Computed values

Crystal & Case & Functional & Remark & Result \\
\hline
dried non-crystalline SiO2 with strained, surface-exposed Si and free OH at an areal density of 1.4 nm⁻² & Si atom (in SiH3; bonded to 3 H, and to O of the surface) of reacted trisilylamine (split into H6NSi2 (on Si) and SiH3 (on O)), coverage 0.69 per nm² & HSE06 ΔSCF on r2SCAN+rVV10 geometries & its lab check passed, but had no case like this; one small patch, and a learned potential made the glass; the surface is metastable, as it has a lower form; other products may be lower & Si 2p3/2 XPS binding energy referred to the vacuum level of the surface before adsorption and calibrated to a single measured peak 107.28 eV; Si 2p3/2 CLS relative to the substrate component -1.57 eV \\
bare NiSi(010), in the setting Pnma, whose b is the shortest axis & surface Si atom (bonded to 4 Ni and Si, and to F of the adsorbate; 0.1 Å above the adsorbate-free surface's top heavy atom) beside reacted SiMe3F (split into C3H9Si (on Si) and F (on Si)), coverage 0.89 per nm² & r2SCAN ΔSCF on r2SCAN+rVV10 geometries & its lab check passed, but had no case like this; the thin slab distorts; the surface is metastable, as it has a lower form; other products may be lower & Si 2p3/2 core-level binding energy (CLBE, Fermi-level reference, aligned to one measured peak) 100.07 eV; Si 2p3/2 CLS relative to the substrate component 0.50 eV; Si 2p3/2 initial-state shift vs. the substrate line 0.23 eV; final-state term of ΔE_B(Si 2p3/2) relative to the substrate peak 0.27 eV \\
Si(100)-(2×1), with one Cl on each dimer atom & surface Si atom (bonded to 3 Si, and to O of the adsorbate; 2.0 Å below the adsorbate-free surface's top heavy atom) beside reacted MoO2Cl2 (turned into Cl3MoO2 (with Cl from the slab, on Si)), coverage 0.85 per nm² & r2SCAN ΔSCF on r2SCAN+rVV10 geometries & its lab check passed, but had no case like this; other products may be lower & Si 2p3/2 XPS binding energy referred to the vacuum level of the surface before adsorption and calibrated to a single measured peak 105.75 eV; Si 2p3/2 CLS relative to the substrate component 0.83 eV; Si 2p3/2 initial-state shift vs. the substrate line 0.57 eV; final-state term of ΔE_B(Si 2p3/2) relative to the substrate peak 0.26 eV \\